| Formula | Space group | Method | Remark | K/μ | Longitudinal sound velocity v<sub>L</sub> [km s⁻¹] | Sound velocity v<sub>T</sub> (shear mode) [km s⁻¹] | Average speed of sound [km s⁻¹] | θ<sub>Debye</sub> [K] | Glass limit of κ<sub>lat</sub> [W/(m·K)] |
|---|---|---|---|---|---|---|---|---|---|
| Ba2CaAu3Sn4 | P-4m2 | r2SCAN | metallic, and in good metals electrons carry most of the heat | 2.91 | 3.11 | 1.51 | 1.70 | 166 | 0.37 |
| BaPd<sub>2</sub>GaSn | No. 129 | r2SCAN | metallic, and in good metals electrons carry most of the heat | 2.98 | 3.74 | 1.80 | 2.02 | 213 | 0.51 |
| Mg<sub>3</sub>Ta<sub>2</sub>O<sub>8</sub> | No. 15 | r2SCAN | - | 2.35 | 5.45 | 2.84 | 3.18 | 410 | 1.2 |
| Sr<sub>2</sub>PdGa | No. 160 | r2SCAN+rVV10 | metallic, and in good metals electrons carry most of the heat | 3.45 | 2.69 | 1.23 | 1.39 | 128 | 0.28 |
| SrScZrPt<sub>2</sub> | No. 119 | r2SCAN | metallic, and in good metals electrons carry most of the heat | 3.43 | 3.91 | 1.79 | 2.02 | 210 | 0.51 |
| CaZnSnF<sub>6</sub> | No. 149 | r2SCAN | - | 4.59 | 4.47 | 1.84 | 2.08 | 249 | 0.74 |
| BaNiCu | No. 11 | r2SCAN+rVV10 | metallic, and in good metals electrons carry most of the heat | 1.96 | 2.90 | 1.60 | 1.78 | 175 | 0.37 |
| CuCoCrF<sub>6</sub> | No. 163 | r2SCAN+U | - | 4.29 | 4.61 | 1.94 | 2.20 | 287 | 0.91 |
| Sc<sub>3</sub>HfZr<sub>4</sub> | No. 31 | r2SCAN | metallic, and in good metals electrons carry most of the heat | 1.86 | 4.81 | 2.69 | 2.99 | 311 | 0.69 |
| C<sub>13</sub>H<sub>13</sub>OP | No. 7 | r2SCAN+rVV10 | - | 2.60 | 3.74 | 1.89 | 2.12 | 299 | 0.94 |
| Gd2Pd2In | P4/mbm | r2SCAN | metallic, and in good metals electrons carry most of the heat | 2.60 | 3.77 | 1.90 | 2.13 | 225 | 0.53 |
| ordered Sr<sub>0.5</sub>Ca<sub>0.5</sub>PdGa<sub>2</sub> | No. 38 | r2SCAN | metallic, and in good metals electrons carry most of the heat | 2.31 | 3.71 | 1.94 | 2.17 | 236 | 0.56 |